Compound; Symmetry; Method; Cell length a [Å]; Lattice constant b [Å]; Unit-cell edge length c [Å]; Crystallographic density D_x [g/cm³]; Average distance from each atom to its closest neighbor [Å]; min. internuclear distance [Å]
LuNiAl2; Cmcm; r2SCAN meta-GGA; 4.013; 9.842; 6.780; 7.134; 2.510; 2.437